an O vacancy with added S near the interface of amorphous Al2O3 on amorphous InGaZnO4, 0.2 Å into the amorphous InGaZnO4 from interface 1 by DFT (r2SCAN) (remark: one site in one model; shallow levels aren't counted; includes a wider rearrangement of the stack) → stable charge with the Fermi level at the VBM of amorphous InGaZnO4 4 e, stable charge with the Fermi level at the CBM of amorphous InGaZnO4 0.00 e